{"compound": "amorphous HfO₂ with 6.7 OH per 100 Å² of surface", "system": "reaction O-H* + Hf(OtBu)4 → O-Hf(OtBu)3* + tBuOH (Hf(OtBu)4 = tetrakis(tert-butoxo)hafnium) at a full inhibitor layer of acetylacetone (enol) (bound by Hacac + OH* → C5H7O2* + H2O; 3.3 per nm²), less one molecule per cell,, A = 1.19 nm² per cell", "method": "rev-vdW-DF2//r2SCAN+rVV10", "remark": "not checked against measurements; a surface atom is drawn up, over an unknown barrier; one patch of a glass that a learned potential made", "reaction energy (from the separated reactants to the adsorbed products) [eV]": 0.93, "reaction energy (from the separated reactants to the separated products) [eV]": 1.15}
{"compound": "InGaZnO₄ (amorphous)", "system": "O atom (bonded to 2 Ga and 1 Zn; 3.56 Å from the defect) at interstitial H (charge -1; as H on metal; nearest metals Ga at 1.7 Å, Zn at 1.8 Å, Ga at 2.9 Å, Zn at 2.9 Å and Ga at 3.2 Å)", "method": "r2SCAN", "remark": "not checked against measurements; a learned potential made the glass; usually not the lowest form at this charge; without the cell's charged background, about 0.2 eV higher per unit of positive charge; with the core hole its sign may differ", "initial-state O 1s binding-energy shift (relative to its element's mean in the defect-free film) [eV]": -0.31, "initial-state O 1s binding-energy shift (relative to the same atom without the defect) [eV]": -0.09}
{"compound": "alpha-quartz silicon(IV) oxide", "space_group": "P3₂21", "system": "B_Si–B_Si pair, charge -1, spin 1/2, about C1 symmetry, nucleus: O with 2 B at 1.59 to 1.61 Å, with the most spin", "method": "r2SCAN on HSE06 geometries", "quadrupole coupling eQVzz/h of ¹⁷O [MHz]": -12.3, "net spin on the atom (in its Voronoi cell) [electrons]": 0.836}
{"compound": "Si(100) (2×1) surface with two H per dimer, one on each dimer atom", "system": "reaction Si-H* + SiMe3Cl → Si-Cl* + SiHMe3 (ligand's swap with surface hydrogen), A = 1.18 nm² per surface cell", "method": "r2SCAN+rVV10", "zero-point correction to the adsorption energy before reaction [eV]": 0.02, "zero-point correction to the reaction energy (from the separated reactants to the separated products) [eV]": 0.00}
{"compound": "amorphous Al₂O₃ with 7.2 OH per 100 Å² of surface", "system": "bis(tert-butylimido)bis(dimethylamido)molybdenum adsorbed on a full inhibitor layer of ethanol (bound by EtOH + OH* → C2H5O* + H2O; 5.4 per nm²), A = 1.11 nm² per cell", "method": "r2SCAN+rVV10", "remark": "crowded by its periodic images; one patch of a glass that a learned potential made; the slab has a lower form", "shortest distance from the molecule's H to an inhibitor's H [Å]": 2.17, "height of the precursor's Mo above the undisturbed layer's top heavy atom [Å]": 2.9, "net Bader charge of the adsorbed molecule [e]": 0.01}
{"compound": "MoP", "space_group": "P-6m2", "system": "free-standing 0.92 nm diameter [10-10] nanowire, 26 atoms per repeat, as Mo13P13", "method": "PBEsol on rescaled r2SCAN geometries", "remark": "not checked against measurements", "excess energy over the bulk crystal (0 K) [eV/atom]": 1.086, "excess energy per nominal surface area (0 K) [J/m²]": 2.82}
{"compound": "Mo(110), with half a layer of O in threefold hollows (2×1)", "system": "Si atom (bonded to 3 H and N; Si-N 1.73 Å; one of 2 alike) of intact adsorbed trisilylamine, coverage 0.89 per nm²", "method": "RPBE ΔSCF on r2SCAN+rVV10 geometries", "remark": "not checked against measurements; at best metastable, as a reacted form is lower", "core-level Si 2p3/2 binding-energy shift (relative to Si bonded to 3 H and N in gaseous SiH3(NSi2H6), after adding the adsorbate-free surface's work function) [eV]": -1.15}
{"compound": "SiC", "space_group": "P63mc", "system": "Ti on Si's site at the double Shockley stacking fault (6,2) on (0001), 4H polytype, Zhdanov numbers counted towards the Si face, charge 0", "method": "r2SCAN (VASP)", "remark": "not checked against measurements", "segregation energy (on the site nearest the fault plane, negative if bound, from the bulk's cubic site) [eV]": 0.089, "segregation energy (on the lowest site near the fault, negative if bound, from the bulk's cubic site) [eV]": 0.085}
{"compound": "Ru(CH3C(O)CHC(CH2)O)(acac)2 adsorbed on Ru(10-11)", "system": "acac: acetylacetonate", "method": "rev-vdW-DF2", "remark": "close to its periodic image, so may depend on the cell's size", "longest C-O bond length within the adsorbate [Å]": 1.41, "C-H bond length within the adsorbate [Å]": 1.15}
{"compound": "wurtzite Al₀.₇₅Sc₀.₂₅N containing 8.33 at.% lanthanum relative to total cations", "system": "stress-free, one Al₃₂Sc₁₂La₄N₄₈ SQS, homogeneous ferroelectric reversal along the path through the layered-hexagonal nonpolar reference", "method": "r2SCAN+rVV10", "remark": "not checked against measurements", "switching barrier [meV per formula unit]": 182.1, "energy of the reversed state relative to the start, with the dopants left in place [meV per formula unit]": 23.3, "spontaneous polarization (half the charge switched along c) [μC/cm²]": 110.8}
{"compound": "a single Ti adatom on Cu(111) under 1.5% of biaxial tension", "method": "PBEsol", "remark": "not checked against measurements", "hopping diffusion barrier in the easiest direction [eV]": 0.021}
{"compound": "bare TiN(100) slab", "system": "tricarbonyl(trimethylenemethane)ruthenium adsorbed on a full inhibitor layer of trimethoxy(propyl)silane (bound by Si(nPr)(OMe)3 → SiC5H13O2* + CH3O*; 1.7 per nm²), A = 1.78 nm² per cell", "method": "r2SCAN+rVV10", "remark": "not checked against measurements; its electronic state is in doubt", "molecular adsorption energy (negative if bound) [eV]": -0.51}
{"compound": "gas-phase reaction SiMe2(NMe2)2 + HF → SiMeF(NMe2)2 + CH4", "method": "ωB97M-V//PBE0-D3(BJ)", "reaction enthalpy at 298 K [kJ/mol]": -165.2, "Gibbs energy of reaction at 298 K and 1 bar [kJ/mol]": -166, "Gibbs energy of reaction at 500 K and 1 bar [kJ/mol]": -166, "Gibbs energy of reaction at 700 K and 1 bar [kJ/mol]": -165}
{"compound": "beta-trisilicon tetranitride", "space_group": "P6₃/m", "system": "Irᵢ, overall spin moment 1 μB when the defect charge is -2, 0 μB when it is -3, metastable arrangement when it is -3", "method": "r2SCAN", "remark": "one charge is never the lowest (negative U); such values missed their lab check", "relaxation energy (charge -2, from the geometry of charge -3) [eV]": 0.64, "Huang Rhys factor (charge -2, from the geometry of charge -3)": 8.4, "effective phonon energy (charge -2, along the -2/-3 configuration coordinate) [meV]": 63, "relaxation energy (charge -3, from the geometry of charge -2) [eV]": 0.69, "Huang Rhys factor (charge -3, from the geometry of charge -2)": 8.6, "effective phonon energy (charge -3, along the -2/-3 configuration coordinate) [meV]": 69}
{"compound": "capture of a free electron by vapor-phase W(CO)₃(NH₃) with dissociation to W(CO)₂(NH₃)⁻ + CO", "method": "r2SCAN-D4//ωB97X-D3(BJ)", "remark": "not checked against measurements", "thermochemical threshold energy at 0 K [eV]": 2.32}
{"compound": "O vacancy with 2 N replacing 2 neighboring O near the a-SiO₂/a-InGaZnO₄ interface (model 2)", "system": "0.5 Å into the a-InGaZnO₄ from interface 2", "method": "TASK", "remark": "one site in one model; a metastable level in HSE06; the defect moves or rebonds away from this site; includes a wider rearrangement of the stack; the same calculation in HSE06 missed its lab check", "transition level above valence band of amorphous InGaZnO4 (-1/-2) [eV]": 1.01}
{"compound": "the reaction Al(C2H5)* + H* → Al* + C2H6* on Al-terminated Al3Ta(110)", "method": "r2SCAN+rVV10//rev-vdW-DF2", "remark": "this method puts whole depositions too far uphill", "reaction energy (each species adsorbed separately) [eV]": -0.61}
{"compound": "AlN(10-10), with one NH2 on each top Al and one H on each top N, after adsorbing 2.2 HCl per nm²", "system": "removal of one surface atom as NH3(g), surface area of 0.93 nm² per cell", "method": "RPBE//r2SCAN+rVV10", "remark": "not checked against measurements; an upper bound", "removal energy (at the easiest site found, with any ligands taken from the surface) [eV]": 0.23}
{"compound": "gas-phase dissociative electron attachment e⁻ + NMe3 → NMe2 + CH3⁻", "system": "parent molecule: trimethylamine", "method": "PBE0-D3(BJ)//ωB97X-D3(BJ)", "remark": "not checked against measurements", "thermochemical threshold energy at 0 K [eV]": 3.24}
{"compound": "amorphous SiO₂ with one OH group to six Si, containing one interstitial Li atom", "system": "q = +1 e, Fermi level in mid-gap, arithmetic mean over the global-minimum sites of the cells", "method": "r2SCAN+rVV10 on r2SCAN geometries", "remark": "not checked against measurements; the glass is a bond-switching model", "solution energy (against bulk Li) [eV]": -2.28, "solution energy (against a free Li atom) [eV]": -3.90}
{"compound": "gas-phase dissociation nacnac → CH3NC(CH3)CHC(CH3)N + CH3", "system": "parent molecule: the neutral radical of the N,N'-dimethyl-2,4-pentanediiminato ligand", "method": "PBE0-D3(BJ)//ωB97X-D3(BJ)", "remark": "not checked against measurements", "bond dissociation energy at 0 K [eV]": 2.98}
{"compound": "H₃PO₄-assisted hydrolysis of the Si–O bond in the SiO₂ cluster model Si(OSiH₃)₃-OH in aqueous solution", "system": "3 added explicit waters, c(etchant) = 1 mol/L, along the associative path", "method": "ωB97M-V/SMD//B3LYP-D4", "remark": "this method missed its lab check", "electronic energy of the reactant complex relative to the separated reactants [kJ/mol]": -48.6, "electronic energy of the first transition state relative to the separated reactants (Si-O forms and 2 H transfers) [kJ/mol]": 12.0, "electronic energy of the intermediate relative to the separated reactants (adduct) [kJ/mol]": -13.0, "electronic energy of the second transition state relative to the separated reactants (Si-O breaks) [kJ/mol]": -10.0, "electronic energy of the product complex relative to the separated reactants [kJ/mol]": -46.9}
{"compound": "(In + V)-doped rutile TiO₂ (8-f.u. cell, Ti sites substituted with 1 In and 1 V)", "system": "most stable arrangement identified, P1 cell fully relaxed at 0 GPa", "method": "HSE06 on r2SCAN+rVV10 geometries", "remark": "not checked against measurements", "theoretical band gap [eV]": 3.15}
{"compound": "amorphous MgSiO3", "system": "reaction Si-O + H2O → Si-OH + H-O of one molecule with one Si-O bond, at one 1.62 Å bond picked as typical, with the attacked Si bonded to 4 O, and the leaving O to 2 Si at an angle of 122° to the bond", "method": "rev-vdW-DF2 on r2SCAN+rVV10 geometries", "remark": "barely checked against measurements; a learned potential made the glass; other bonds change too; probably about 0.2 eV too low, to judge by coupled cluster on molecules; the search is unsure in glasses with a metal; the highest of 2 saddles; the attacked bond doesn't fully break", "transition-state energy (relative to the free gas and the empty glass) [eV]": 0.81}